ErRu2Ge2 (space group I4/mmm)
functional: r²SCAN
per-axis rms displacement of Er atoms from equilibrium at 298 K: 0.094 angstrom
per-axis rms displacement of Ru atoms from equilibrium at 298 K: 0.068 angstrom
per-axis rms displacement of Ge atoms from equilibrium at 298 K: 0.071 angstrom

Cs2NaFeF6 (space group Fm-3m)
functional: r²SCAN+U
per-axis rms displacement of Cs atoms from equilibrium at 298 K: 0.112 angstrom
per-axis rms displacement of Na atoms from equilibrium at 298 K: 0.130 angstrom
per-axis rms displacement of Fe atoms from equilibrium at 298 K: 0.092 angstrom
per-axis rms displacement of F atoms from equilibrium at 298 K: 0.120 angstrom

trigonal NiIr2F9 (space group P321)
functional: r²SCAN+U
per-axis rms displacement of Ni atoms from equilibrium at 298 K: 0.091 angstrom
per-axis rms displacement of Ir atoms from equilibrium at 298 K: 0.073 angstrom
per-axis rms displacement of F atoms from equilibrium at 298 K: 0.118 angstrom

trigonal MnPdTeO6 (space group P-31c)
functional: r²SCAN+U
per-axis rms displacement of Mn atoms from equilibrium at 298 K: 0.079 angstrom
per-axis rms displacement of Pd atoms from equilibrium at 298 K: 0.057 angstrom
per-axis rms displacement of Te atoms from equilibrium at 298 K: 0.058 angstrom
per-axis rms displacement of O atoms from equilibrium at 298 K: 0.077 angstrom

2H-molybdenum disulfide
functional: r²SCAN+rVV10
per-axis rms displacement of Mo atoms from equilibrium at 298 K: 0.064 angstrom
per-axis rms displacement of S atoms from equilibrium at 298 K: 0.075 angstrom

monoclinic sodium hexachlorotitanate(III) (space group P2_1/c)
functional: r²SCAN+U
per-axis rms displacement of Na atoms from equilibrium at 298 K: 0.190 angstrom
per-axis rms displacement of Ti atoms from equilibrium at 298 K: 0.117 angstrom
per-axis rms displacement of Cl atoms from equilibrium at 298 K: 0.158 angstrom

trigonal CaSbAsO6 (space group P-31c)
functional: r²SCAN
per-axis rms displacement of Ca atoms from equilibrium at 298 K: 0.081 angstrom
per-axis rms displacement of Sb atoms from equilibrium at 298 K: 0.062 angstrom
per-axis rms displacement of As atoms from equilibrium at 298 K: 0.062 angstrom
per-axis rms displacement of O atoms from equilibrium at 298 K: 0.079 angstrom

tetragonal AgAlSiSe4 (space group I-4)
functional: r²SCAN+rVV10
per-axis rms displacement of Ag atoms from equilibrium at 298 K: 0.150 angstrom
per-axis rms displacement of Al atoms from equilibrium at 298 K: 0.109 angstrom
per-axis rms displacement of Si atoms from equilibrium at 298 K: 0.096 angstrom
per-axis rms displacement of Se atoms from equilibrium at 298 K: 0.109 angstrom

wurtzite InP (space group P63mc)
functional: r²SCAN+rVV10
per-axis rms displacement of In atoms from equilibrium at 298 K: 0.101 angstrom
per-axis rms displacement of P atoms from equilibrium at 298 K: 0.095 angstrom

cubic ordered Mg0.75Zn0.25Te (space group P-43m)
functional: r²SCAN+rVV10
per-axis rms displacement of Mg atoms from equilibrium at 298 K: 0.139 angstrom
per-axis rms displacement of Zn atoms from equilibrium at 298 K: 0.139 angstrom
per-axis rms displacement of Te atoms from equilibrium at 298 K: 0.125 angstrom

Ca2NbO3N (space group Cmc21)
functional: r²SCAN
per-axis rms displacement of Ca atoms from equilibrium at 298 K: 0.081 angstrom
per-axis rms displacement of Nb atoms from equilibrium at 298 K: 0.062 angstrom
per-axis rms displacement of O atoms from equilibrium at 298 K: 0.084 angstrom
per-axis rms displacement of N atoms from equilibrium at 298 K: 0.084 angstrom

monoclinic Rb3FeS3 (space group P2_1/c)
functional: r²SCAN+rVV10
per-axis rms displacement of Rb atoms from equilibrium at 298 K: 0.173 angstrom
per-axis rms displacement of Fe atoms from equilibrium at 298 K: 0.124 angstrom
per-axis rms displacement of S atoms from equilibrium at 298 K: 0.147 angstrom

cubic BaPtGe (space group P2_13)
functional: r²SCAN
per-axis rms displacement of Ba atoms from equilibrium at 298 K: 0.105 angstrom
per-axis rms displacement of Pt atoms from equilibrium at 298 K: 0.094 angstrom
per-axis rms displacement of Ge atoms from equilibrium at 298 K: 0.097 angstrom

orthorhombic bismuth indate (space group Pnma)
functional: r²SCAN
per-axis rms displacement of Bi atoms from equilibrium at 298 K: 0.083 angstrom
per-axis rms displacement of In atoms from equilibrium at 298 K: 0.068 angstrom
per-axis rms displacement of O atoms from equilibrium at 298 K: 0.097 angstrom

tetragonal Hf2FePtSb2 (space group I-42d)
functional: r²SCAN
per-axis rms displacement of Hf atoms from equilibrium at 298 K: 0.062 angstrom
per-axis rms displacement of Fe atoms from equilibrium at 298 K: 0.062 angstrom
per-axis rms displacement of Pt atoms from equilibrium at 298 K: 0.062 angstrom
per-axis rms displacement of Sb atoms from equilibrium at 298 K: 0.063 angstrom

monoclinic Sr2SiTe2S2 (space group P2_1/m)
functional: r²SCAN+rVV10
per-axis rms displacement of Sr atoms from equilibrium at 298 K: 0.118 angstrom
per-axis rms displacement of Si atoms from equilibrium at 298 K: 0.099 angstrom
per-axis rms displacement of Te atoms from equilibrium at 298 K: 0.123 angstrom
per-axis rms displacement of S atoms from equilibrium at 298 K: 0.108 angstrom